Simulation summary

When atomic Cl adsorbed on clean Cu(100) (surface concentration 0.99E14 cm-2) is calculated with r2SCAN+rVV10 (remark: this method missed its lab check), the adsorption energy (negative if bound) is -3.86 eV and the adsorption energy (against half a free Cl2 molecule) is -2.55 eV.
When the wet-chemical oxidation of the Ge-Ge bond in a Ge(OH)3-GeH3 cluster representing germanium by aqueous PAA (peracetic acid) (explicit solvation by 3 extra waters, 1 molar etchant, oxidation in more than one elementary step) is calculated with PBE0-D3(BJ)/SMD//B3LYP-D4 (remark: this method missed its lab check), the Gibbs energy of the reactant complex relative to the separated reactants (25 °C) is 16.9 kJ/mol, the Gibbs energy of the first transition state relative to the separated reactants (Ge-O forms, 25 °C) is 73.0 kJ/mol, the Gibbs energy of the intermediate relative to the separated reactants (adduct, 25 °C) is 62.5 kJ/mol, the Gibbs energy of the second transition state relative to the separated reactants (Ge-O forms, Ge-Ge breaks and O-O breaks, 25 °C) is 99.2 kJ/mol and the Gibbs energy of the product complex relative to the separated reactants (25 °C) is -343.8 kJ/mol.
When the reaction Fe* + 2 Cl* + Hacac(g) → Fe vacancy + FeCl(acac)(g) + HCl(g) at a top Fe atom (originally bonded to 5 Cl) on (10-14) surface of FeCl2 (surface unit cell of 1.50 nm²) is calculated with r2SCAN+rVV10 (remark: this method missed its lab check on which materials etch; includes a rearrangement of the surface; the vacancy's form may be peculiar to r2SCAN+rVV10), the overall reaction energy per atom removed is 2.02 eV.
When an Al-for-Si substitution next to the H interstitial in quartz (silica) (P3221) (charge 0, atom: O with 1 Si at 1.59 Å and 1 Al at 1.69 Å, 1.7 Å from the defect) is calculated with r2SCAN, the Bader charge of O (ground state) is -1.62 e and the change in the Bader charge of O (from the perfect crystal) is 0.00 e.
When the process CFClBrI(g) + e⁻ → CFClBr(g) + I⁺(g) + 2e⁻ is calculated with CCSD(T)//ωB97X-D3(BJ), the thermochemical threshold energy at 0 K is 12.11 eV.
We ran RPBE on r2SCAN+rVV10 geometries on a short-circuited IrAl/BaTiO3/IrAl (001) heterostructure with Ir-terminated IrAl and with BaTiO3 in the tetragonal P4mm phase (abrupt interfaces, CsCl-type IrAl strained to match a single-domain, TiO2-terminated film of 17 cation planes) (remark: the same calculation in HSE06 missed its lab check; the electrode is strained by up to 6.2%; carriers spilled into the film in r2SCAN+rVV10, so barriers and fields reflect a pinned band edge, not the interface) and found that its electron barrier (interface that the polarization points away from) is 0.20 eV, its electron barrier (interface that the polarization points toward) is -0.26 eV, its hole barrier (interface that the polarization points away from) is 1.70 eV and its hole barrier (interface that the polarization points toward) is 2.15 eV.
When a slab model of the orthorhombic Pbcn HfO2 (111) surface (free-standing, 8 cation layers) (indices defined for lattice constants 4.9, 5.7, 5.2 Å, nothing adsorbed) is calculated with one-shot HSE06 on r2SCAN+rVV10 orbitals and geometries (remark: not checked against measurements; the k-mesh can miss a band edge), the electron affinity (from the bulk band edge, mean of both faces) is 2.03 eV.
When an O atom (bonded to 1 In and 3 Zn at 1.92 to 2.09 Å) in non-crystalline In-Zn oxide of metal composition In:Zn = 1:3 (melt-quench model no. 3, without defects) is calculated with r2SCAN (remark: such values missed their lab check; a learned potential made the glass; the sign means little, as η is near 1), the quadrupole coupling C_Q of ¹⁷O is -2.19 MHz and the field-gradient asymmetry η is 0.92.